C9H8N3O5SV in P21/m, monoclinic by r²SCAN+rVV10 -> formation enthalpy -0.47 eV per atom
Ba3Pd8Pt in R-3m, rhombohedral by DFT-r2SCAN -> formation enthalpy -0.55 eV per atom
Ca3AuGe3 in C2/m, monoclinic by DFT-r2SCAN -> formation enthalpy -0.77 eV per atom
Y5Ge2Bi in I4/mcm by DFT-r2SCAN -> formation enthalpy -0.88 eV per atom
Cu2NiMn3(PO4)6 in P1 by r²SCAN+U -> formation enthalpy -2.02 eV per atom
AgAu3 in I4/mmm by DFT-r2SCAN -> formation enthalpy -0.06 eV per atom
RaSi6ON8 in Imm2, orthorhombic by DFT-r2SCAN -> formation enthalpy -1.53 eV per atom
Sc3AgAu in Cmcm by DFT-r2SCAN -> formation enthalpy -0.46 eV per atom
Ac4BCl5 in Immm by r²SCAN+rVV10 -> formation enthalpy -1.92 eV per atom
C6H15NO4 in C2, monoclinic by r²SCAN+rVV10 -> formation enthalpy -0.41 eV per atom
Cs2SiOS2 in P-1, triclinic by r²SCAN+rVV10 -> formation enthalpy -1.81 eV per atom
Tl2IBr in P4/mmm by r²SCAN+rVV10 -> formation enthalpy -0.79 eV per atom
AgAuO2 in Pmmm, orthorhombic by DFT-r2SCAN -> formation enthalpy -0.16 eV per atom
La2Fe3Al9 in C2/c by DFT-r2SCAN -> formation enthalpy -0.29 eV per atom
Ta2Pd8Ga in Immm, orthorhombic by DFT-r2SCAN -> formation enthalpy -0.44 eV per atom
TaNb2WTe8 in Imm2, orthorhombic by r²SCAN+rVV10 -> formation enthalpy -0.38 eV per atom
Mo3Rh4 in Immm, orthorhombic by DFT-r2SCAN -> formation enthalpy -0.17 eV per atom
Y8CoGa2 in C2/m, monoclinic by DFT-r2SCAN -> formation enthalpy -0.25 eV per atom
Ag5Al7 in Amm2, orthorhombic by DFT-r2SCAN -> formation enthalpy 0.00 eV per atom
C7H10ClN3O3S in P-1, triclinic by r²SCAN+rVV10 -> formation enthalpy -0.39 eV per atom
CaLa2YRu in P4/mmm, tetragonal by DFT-r2SCAN -> formation enthalpy -0.16 eV per atom
hashemite (barium chromate) by DFT-r2SCAN -> formation enthalpy -2.58 eV per atom [measured: formation enthalpy -1446 kJ/mol (298 K)]
Ti5Os2 in R-3m, rhombohedral by DFT-r2SCAN -> formation enthalpy -0.51 eV per atom
Ni3AuBi8 in R-3, rhombohedral by DFT-r2SCAN -> formation enthalpy 0.04 eV per atom